We ran the mean of r2SCAN and BEEF-vdW on oxygen on Ir(111) at +4% strain and found that its Ead of O at 1/4 ML coverage is -1.99 eV, its differential O adsorption energy from 1/4 to 1/2 ML is -1.44 eV, its oxygen adsorption energy for the coverage step from 1/2 to 1 ML is -0.922 eV, its adsorption-induced work-function shift ΔΦ at θ = 1/4 ML is 0.0054 eV and its energy of surface–subsurface layer interchange in the presence of chemisorbed O is 0.00 eV per atom.
We ran r2SCAN (our DFT code) on O adsorbed on monolayer Re on Ir/Pd(111) under -4.9% strain and found that its Ead of O at 1/4 ML coverage is -3.22 eV, its differential O adsorption energy from 1/4 to 1/2 ML is -3.19 eV, its oxygen adsorption energy for the coverage step from 1/2 to 1 ML is -2.95 eV and its O–surface stretching frequency at 1/4 ML is 567 1/cm.
When oxygen on a monolayer of Al on W(110) is calculated with PET-MAD (a learned potential), the Ead of O at 1/4 ML coverage is -5.41 eV, the differential O adsorption energy from 1/4 to 1/2 ML is -5.17 eV, the oxygen adsorption energy for the coverage step from 1/2 to 1 ML is -6.15 eV and the O–surface stretching frequency at 1/4 ML is 359 1/cm.
When the O/Re(0001) system at an applied strain of +6.5% is calculated with the mean of r2SCAN and BEEF-vdW, the Ead of O at 1/4 ML coverage is -3.92 eV, the differential O adsorption energy from 1/4 to 1/2 ML is -3.77 eV, the oxygen adsorption energy for the coverage step from 1/2 to 1 ML is -3.26 eV, the O–surface stretching frequency at 1/4 ML is 489 1/cm and the energy of surface–subsurface layer interchange in the presence of chemisorbed O is 0.00 eV per atom.
When the O/Ag(111) system at an applied strain of +1% is calculated with HSE06 (our DFT code, free layers: 2, k points: 12, layers: 4), the Ead of O at 1/4 ML coverage is 0.115 eV and the adsorption-induced work-function shift ΔΦ at θ = 1/4 ML is 1.35 eV.
When an O-covered Al monolayer on Al/V(110) under a strain of -0.6% is calculated with PET-MAD (a learned potential), the Ead of O at 1/4 ML coverage is -5.46 eV, the differential O adsorption energy from 1/4 to 1/2 ML is -5.17 eV, the oxygen adsorption energy for the coverage step from 1/2 to 1 ML is -5.55 eV and the O–surface stretching frequency at 1/4 ML is 464 1/cm.
We ran PET-MAD (a learned potential) on the O/Sc(0001) system at an applied strain of -2% and found that its Ead of O at 1/4 ML coverage is -7.54 eV, its differential O adsorption energy from 1/4 to 1/2 ML is -7.17 eV, its oxygen adsorption energy for the coverage step from 1/2 to 1 ML is -7.17 eV and its O–surface stretching frequency at 1/4 ML is 408 1/cm.
When oxygen on a monolayer of Pt on Cu on Pt(111) is calculated with the mean of r2SCAN and BEEF-vdW, the Ead of O at 1/4 ML coverage is -0.811 eV, the differential O adsorption energy from 1/4 to 1/2 ML is -0.249 eV, the oxygen adsorption energy for the coverage step from 1/2 to 1 ML is 0.89 eV, the adsorption-induced work-function shift ΔΦ at θ = 1/4 ML is -0.06 eV, the O–surface stretching frequency at 1/4 ML is 454 1/cm and the energy of surface–subsurface layer interchange in the presence of chemisorbed O is -0.12 eV per atom.
We ran PET-MAD (a learned potential) on oxygen on +3%-strained Zn_ML/Ir(111) and found that its Ead of O at 1/4 ML coverage is -3.61 eV, its differential O adsorption energy from 1/4 to 1/2 ML is -3.16 eV, its oxygen adsorption energy for the coverage step from 1/2 to 1 ML is -0.935 eV and its O–surface stretching frequency at 1/4 ML is 407 1/cm.
We ran r2SCAN (VASP, free layers: 2, k points: 12, layers: 4) on oxygen on Pd(111) at -2% strain and found that its Ead of O at 1/4 ML coverage is -1.42 eV, its differential O adsorption energy from 1/4 to 1/2 ML is -0.559 eV, its oxygen adsorption energy for the coverage step from 1/2 to 1 ML is 0.89 eV and its O–surface stretching frequency at 1/4 ML is 484 1/cm.
We ran PET-MAD (a learned potential) on oxygen on a monolayer of Mg on Os on Pt(111) at +9% strain and found that its Ead of O at 1/4 ML coverage is -5.60 eV, its differential O adsorption energy from 1/4 to 1/2 ML is -5.04 eV, its oxygen adsorption energy for the coverage step from 1/2 to 1 ML is -4.39 eV and its O–surface stretching frequency at 1/4 ML is 327 1/cm.
When oxygen on W(110) is calculated with PET-MAD (a learned potential), the Ead of O at 1/4 ML coverage is -4.81 eV, the differential O adsorption energy from 1/4 to 1/2 ML is -4.99 eV, the oxygen adsorption energy for the coverage step from 1/2 to 1 ML is -4.37 eV and the O–surface stretching frequency at 1/4 ML is 500 1/cm.